RhRuHfSc in F-43m, spin-orbit: if heavy | the bands' velocities (r2SCAN, with PBEsol's spin-orbit correction) | Drude plasma frequency from r2SCAN, SOC-corrected where applicable: 3.61 eV
LaGeBi in Cmcm | the bands' velocities (r2SCAN, with PBEsol's spin-orbit correction) | Drude plasma frequency from r2SCAN, SOC-corrected where applicable: 3.62 eV